[HSE06] BiSbS3 in Pnma, carriers: electrons: minimum same-k energy spacing from the lowest conduction band to the next near the conduction band minimum in HSE06 = 0.49 eV, minimum direct CB1–CB2 splitting near the CBM (HSE06, up to 5 eV) = 0.49 eV, HSE06 mean in-plane electron mass m*∥ = 0.79 mₑ
[HSE06] thenardite-type Cd2SiO4: minimum same-k energy spacing from the lowest conduction band to the next near the conduction band minimum in HSE06 = 3.75 eV
[HSE06] Sr3In(BO3)3 in R-3, carriers: electrons: minimum same-k energy spacing from the lowest conduction band to the next near the conduction band minimum in HSE06 = 1.74 eV, minimum direct CB1–CB2 splitting near the CBM (HSE06, up to 5 eV) = 1.74 eV
[HSE06] ZnInPTe in R3m, carriers: both: minimum same-k energy spacing from the lowest conduction band to the next near the conduction band minimum in HSE06 = 1.52 eV, minimum direct CB1–CB2 splitting near the CBM (HSE06, up to 5 eV) = 1.52 eV, smallest principal hole effective mass (HSE06) = 0.27 mₑ, HSE06 hole effective mass along the heaviest direction = 1.13 mₑ, hole density-of-states effective mass (HSE06) = 0.38 mₑ, assured m*_DOS,h (HSE06) = 0.38 mₑ
[HSE06] ZnSnF6 in R-3 (remark: or more): minimum same-k energy spacing from the lowest conduction band to the next near the conduction band minimum in HSE06 = 3 eV, minimum direct CB1–CB2 splitting near the CBM (HSE06, up to 5 eV) = 5.00 eV
[HSE06] Li2HgSiO4 in I-42m: minimum same-k energy spacing from the lowest conduction band to the next near the conduction band minimum in HSE06 = 4.4 eV
[HSE06] InGaF6 in Fm-3m (remark: or more): minimum same-k energy spacing from the lowest conduction band to the next near the conduction band minimum in HSE06 = 3 eV, minimum direct CB1–CB2 splitting near the CBM (HSE06, up to 5 eV) = 5.00 eV
[HSE06] HgBeTe2 in Pna21, carriers: both: minimum same-k energy spacing from the lowest conduction band to the next near the conduction band minimum in HSE06 = 0.08 eV, minimum direct CB1–CB2 splitting near the CBM (HSE06, up to 5 eV) = 0.08 eV, smallest principal hole effective mass (HSE06) = 0.33 mₑ, HSE06 hole effective mass along the heaviest direction = 0.94 mₑ, hole density-of-states effective mass (HSE06) = 0.41 mₑ, assured m*_DOS,h (HSE06) = 0.41 mₑ
[HSE06] InAlS2 in I4/mcm (remark: or more): minimum same-k energy spacing from the lowest conduction band to the next near the conduction band minimum in HSE06 = 3 eV
[HSE06] In(OH)3 in R-3, carriers: electrons (remark: or more): minimum same-k energy spacing from the lowest conduction band to the next near the conduction band minimum in HSE06 = 3 eV
[HSE06] Na3BiSe3 in P213, carriers: electrons: minimum same-k energy spacing from the lowest conduction band to the next near the conduction band minimum in HSE06 = 0.09 eV, minimum direct CB1–CB2 splitting near the CBM (HSE06, up to 5 eV) = 0.09 eV